First-principles data

With PBE, we obtain for CuO6Pb2Tl2 [I4/mmm] (external pressure of 5 GPa) a volume of 14.7 Å^3/atom. Calculations on ordered Ge0.5Si0.5CrS3 [R3] with r2SCAN+rVV10 (remark: not the ground state) yield a computed E_gap of 1.27 eV. With PBEsol, we obtain for Al2Bi3In2P [Pmm2] a ΔHf of 0.01 eV per atom. With PBEsol, we obtain for LiBiPb2O6 [P4/mmm] (remark: doubtful) a DOS within ~0.2 eV of EF of 0.093 states/eV per atom. With PBEsol, we obtain for BaCa3Al2Nb2O12 [I4mm] a volume of 11.8 Å^3/atom. With PBEsol, we obtain for CoFe6Ni2Pt [P4mm] a volume of 11.5 Å^3/atom. With PBE, we obtain for ordered Mg0.5Zn0.5Al2O4 [Cm] an electron band mass of 0.34 mₑ. With PBEsol, we obtain for KLiTa2O6 [R3] (at 3 GPa) a volume of 11.9 Å^3/atom. Calculations on GeTi [F-43m] (keeping the SnGe lattice) with r2SCAN yield a bulk elastic modulus of 34 GPa. With LDA, we obtain for Co6MgP4 [P-6m2] (ε_[0001] = +1%, uniaxial) a DOS within ~0.4 eV of EF of 0.586 states/eV per atom. With PBEsol, we obtain for AlCd3InO6 [R3m] (keeping the Zn3InAlO6 lattice) a computed direct gap Eg,dir of 0.367 eV. With MACE-MPA-0 (machine-learned potential), we obtain for InGaPAs [P3m1] a volume of 25.3 Å^3/atom.